Compound & Case & Method & Remark & O 1s binding energy shift in the initial-state approximation, relative to the O mean in the pristine film [eV] & O 1s binding energy shift without final-state effects, relative to the same atom in the absence of the defect [eV] \\
\hline
amorphous InGaZnO4 of low density (4.75 g/cm³) & O atom (of a hydroxyl; neighbours Zn at 2.00 Å (which has 4 O), In at 2.33 Å (5 O), In at 2.48 Å (4 O); H at 0.971 Å; 0.97 Å from the defect) at interstitial H (charge -1; as a hydroxyl; nearest metals Zn at 2.5 Å, In at 2.8 Å, Ga at 2.9 Å, In at 2.9 Å and Ga at 3.5 Å) & DFT (r2SCAN) & not checked against measurements; a learned potential made the glass; it may ionize in a larger cell; metals trap two of the electrons, and in HSE06 such forms are almost never as stable as charge +1; includes a lasting rearrangement of the glass; without the cell's charged background, about 0.2 eV higher per unit of positive charge; with the core hole its sign may differ & 0.45 & 0.74 \\